First-principles data

The N-F pair (N_{O}–F_{O}) in anatase TiO2 in I4_1/amd (defect charge 0, Cs point symmetry) was studied in r2SCAN meta-GGA, where its mean distance from N to 3 Ti neighbours (for the defect's N) equals 1.903 Å, its mean distance from F to 2 Ti neighbours (for the defect's F) equals 2.058 Å and its net spin moment equals 0 μB.